{"formula": "fluorinated wurtzite ZnO(101̄0) with 11.9 F per nm²", "case": "etch step *ZnF + HF(g) → *ZnF-F + H (on 1 O), where F is shared with Zn and Zn (HF splitting its H-F bond), one Zn whose initial neighbour distances are O 1.88, O 1.93, O 1.99, F 2.05 Å, in a 1.34 nm² cell", "xc": "r2SCAN+rVV10", "remark": "not checked against measurements; a higher saddle may lie on the way; the saddle covers only a later part of the step; the surface is metastable, as it has a lower form", "barrier height above the first point on the reaction path [eV]": 0.05, "TS energy relative to isolated reactants [eV]": -0.86, "overall Ea (max. rise from any state to a later state) [eV]": 0.05}
{"formula": "V_O + F near the Al₂O₃/Ge(001) interface", "case": "in amorphous Al₂O₃, 0.4 Å from interface 1, where the upper (001) face of Ge meets Al₂O₃", "xc": "TASK", "remark": "one site in one model; a metastable level in HSE06; includes a wider rearrangement of the stack; the same calculation in HSE06 missed its lab check", "energy of the +1/0 charge transition level above the valence-band maximum of germanium [eV]": 0.40}
{"formula": "amorphous oxide of Ga and Zn in the atomic ratio 5:1", "case": "Ga atom (bonded to 4 O; 3.41 Å from the defect) at an O vacancy holding one H (charge -1; as H on metal; the missing O was bonded to 3 Ga; nearest metals Ga at 1.6 Å, Ga at 2.1 Å, Ga at 2.2 Å, Zn at 3.2 Å and Ga at 3.6 Å)", "xc": "r2SCAN", "remark": "not checked against measurements; a learned potential made the glass; metals trap two of the electrons; without the cell's charged background, about 0.2 eV higher per unit of positive charge; with the core hole its sign may differ", "initial-state chemical shift of the Ga 1s binding energy from its mean in the defect-free film [eV]": 0.00, "initial-state Ga 1s core-level shift (CLS) from the same atom's binding energy in the pristine structure [eV]": -0.02}
{"formula": "Al(CH3CH(CH2)CH3)3I adsorbed on Al/Cu-terminated η2-CuAl(001) (axes b < c < a)", "xc": "optB88-vdW//rev-vdW-DF2", "remark": "the same calculation in rev-vdW-DF2 missed its lab check", "ΔEf [Al(s), CH₄(g), HI(g), H₂(g) reference] [eV]": 4.18}
{"formula": "rupture of the Hf–N linkage of HfF₃-NHHf(OH)₃, a molecular model of the oxidised hafnium nitride surface, by the F⁻ anion in aqueous medium", "case": "1 M etchant, 3 more waters treated explicitly, bond from the metal to the incoming group forms first", "xc": "ωB97M-V/SMD//B3LYP-D4", "remark": "this method missed its lab check; includes the metal's uptake of water; the metal may hold too few waters; forms with a further bridge, which can be much lower, were left out", "ΔG(separated reactants → reactant complex) at 25 °C [kJ mol⁻¹]": -165.7, "free energy of the Hf–F bond-forming transition state TS1 relative to the isolated reactants at 25 °C [kJ mol⁻¹]": -151.3, "free energy at 25 °C of the intermediate with the bond unbroken and a new non-aqua ligand on the metal centre, relative to the isolated reactants [kJ mol⁻¹]": -240.2, "ΔG(isolated reactants → transition state 2) for cleavage of the Hf–N bond at 25 °C [kJ mol⁻¹]": -143.2, "Gibbs free energy of the product complex relative to the separated reactants at 25 °C [kJ mol⁻¹]": -259.8}
{"formula": "hydroxyl-terminated monoclinic HfO₂(1̄11) with 2.3 terminal and 2.3 bridged OH per nm²", "case": "band of the bend of OH bonded to two Hf (the lower in wavenumber of 2 such; 2 modes per cell) at the reacting site before the step O-H* + MoOCl4 → O-MoOCl3* + HCl, cell area 1.3 nm²", "xc": "rev-vdW-DF2", "remark": "such values missed their lab check in r2SCAN+rVV10; other bonds also changed, which the equation doesn't show", "intensity-weighted ⟨ν̃_harm⟩ [cm^-1]": 939}
{"formula": "SiO₂(101) surface (α-cristobalite) bearing 4.9 OH/nm² as single silanols", "case": "reaction O-AlMeCl* + O3 → O-AlCl(OOOMe)* (oxidant's insertion; following O-H* + AlMe2Cl → O-AlMeCl* + CH4; the grafted Al is bonded to one O and one OH of the surface), 1.63 nm² surface cell", "xc": "r2SCAN+rVV10", "zero-point energy correction to the adsorption energy before reaction [eV]": 0.03, "ΔE_ZPE of the product state, referenced to the separated reactants [eV]": 0.18}
{"formula": "amorphous oxide with a metal composition of In:Ga:Zn = 1:1:4", "case": "O atom (bonded to 4 Zn; 2.58 Å from the defect) at an O vacancy (charge 0; the missing O was bonded to 4 Zn; nearest metals Zn at 1.6 Å, Zn at 1.9 Å, Zn at 1.9 Å, Zn at 3.0 Å and In at 3.6 Å)", "xc": "r2SCAN", "remark": "not checked against measurements; a learned potential made the glass; with the core hole its sign may differ", "initial-state chemical shift of the O 1s binding energy from its mean in the defect-free film [eV]": 0.06, "initial-state O 1s core-level shift (CLS) from the same atom's binding energy in the pristine structure [eV]": 0.07}
{"formula": "polar Pca2₁ phase of Hf₀.₅Zr₀.₅O₂ with 6.25 cat.% Tb and compensating vacancies on 1.56% of O sites", "case": "zero stress, one Hf₁₅Zr₁₅Tb₂O₆₃ special quasirandom structure (SQS)", "xc": "LDA", "remark": "not checked against measurements", "mean high-frequency relative permittivity": 5.26}
{"formula": "MgO", "case": "iron substituting for magnesium, net spin moment: 4 μB for charge 0, 3 μB for charge -1", "xc": "HSE06", "remark": "such energies were too low in their lab check", "vertical photoionization energy for electron emission from charge state -1 [eV]": 1.78, "vertical emission energy for radiative hole capture at charge state -1 [eV]": 4.76}
{"formula": "adsorbate-free Pt(111)", "case": "C atom (in C6H18N3Si; bonded to 3 H and N; C-N 1.45 Å) of reacted SiH(NMe2)3 (split into C6H18N3Si (on Pt) and H (on Pt)), adsorbate coverage of 0.94 per nm²", "xc": "r2SCAN+rVV10", "remark": "other products may be lower", "shortest C-H bond distance [Å]": 1.09, "longest C–H bond length [Å]": 1.10, "height h above the top non-H atom of the adsorbate-free slab [Å]": 3.6}
{"formula": "amorphous oxide with a metal composition of In:Ga:Zn = 10:1:1", "case": "Ga atom (bonded to 4 O; 2.72 Å from the defect) at interstitial H (charge -1; as a hydroxyl; nearest metals Ga at 2.7 Å, Zn at 2.7 Å, In at 2.8 Å, In at 3.0 Å and In at 3.2 Å)", "xc": "r2SCAN", "remark": "such values missed their lab check; a learned potential made the glass; it may ionize in a larger cell; metals trap two of the electrons, and in HSE06 such forms are almost never as stable as charge +1; includes a lasting rearrangement of the glass", "quadrupole interaction constant C_Q of the ⁷¹Ga nucleus [MHz]": -11.9, "EFG asymmetry parameter η": 0.83}
{"formula": "Pd₂Si", "sg": "P6̄2m, No. 189", "case": "tungsten diffusing interstitially", "xc": "r2SCAN", "QTAIM (Bader) net atomic charge of W at the saddle point [e]": 0.82, "magnetic moment of W at the transition state [μB]": 0, "saddle-point relaxation volume [Å^3]": 27.0, "minimum W-Si distance at the transition state [Å]": 2.41, "minimum W-Pd distance at the transition state [Å]": 2.43}
{"formula": "polar Pca2₁ phase of ZrO₂ with 6.25 cat.% Nd and compensating vacancies on 1.56% of O sites", "case": "(111) layer biaxially strained by -2%, one Zr₃₀Nd₂O₆₃ quasirandom cell, no configurational averaging", "xc": "LDA", "remark": "not checked against measurements", "lattice parameter a [Å]": 5.166, "unit-cell edge b [Å]": 5.034, "cell length c [Å]": 5.066}
{"formula": "F_i in a-In-Zn-O (In:Zn = 1:2)", "case": "site where it relaxes to a fluoride ion in the -1 charge state, F coordinated to two In (2.21, 2.23 Å) and one Zn (2.33 Å), Fermi level at the CBM, referenced to ½F₂", "xc": "HSE06", "remark": "a learned potential made the glass; not checked against measurements; one site in one model", "E_form, charge state -1 [eV]": -2.95}
{"formula": "O_i near the SiO₂/Al₀.₂₅Ga₀.₇₅N interface, both polar faces of Al₀.₂₅Ga₀.₇₅N", "case": "0.5 Å into the amorphous SiO2 from interface 2, the N face, (000-1), of Al0.25Ga0.75N against SiO2, bonded to 1 Ga + 1 Si at charge +2, bonded to 1 Ga + 1 Si at charge -2", "xc": "TASK", "remark": "one site in one model; the defect moves or rebonds away from this site; its depth differs with its charge; the same calculation in HSE06 missed its lab check", "Hubbard U of the defect level, U_eff, with q = 0 as the middle charge state [eV]": 2.11}